Computed values

When CsRbSnF6 (P3m1) is calculated with optB88-vdW, the mean electron mass is 0.67 m_e. When Ti3MoN2 (C222) is calculated with GGA-PBE, the density is 5.895 g/cm³, the mean distance to the nearest neighbour is 2.046 Å, the lattice constant a is 5.974 Å, the lattice constant b is 8.678 Å and the lattice constant c is 5.816 Å.